Computed values

Q: What does r2SCAN give for the (010) surface of Ba2RuO2Se2 [C2/m] (6.0 Å film)?
A: The largest single-site spin moment (m_max) is 1.316 μB.

Q: What does PBEsol give for the Ba-Ca-Mg compound Ba5CaMg4 [P4/mmm]?
A: The DOS within ~0.2 eV of EF is 1.057 states/eV per atom, the VRH shear modulus G is 11.00 GPa, the Hill-averaged Young's modulus is 26.94 GPa, the single-crystal elastic constant C11 is 25.20 GPa, the single-crystal elastic constant C12 is 11.59 GPa and the single-crystal elastic constant C13 is 12.78 GPa.